| compound | system | theory | remark | reaction energy per additional molecule as coverage goes from 2.61 to 3.49 nm⁻² (negative if favourable) [eV] |
|---|---|---|---|---|
| uncovered (110) surface of TiO₂ with the rutile structure | ordered monolayer of the alcohol C12H26O (R-OH → RO* + H*, R = dodecyl, H* on a surface anion) | r2SCAN+rVV10 on rev-vdW-DF2 geometries | not checked against measurements; sensitive to the slab's thickness; a small difference, which magnifies errors; at one density or more, protons moved, so the layer isn't quite the equation's product | -2.5 |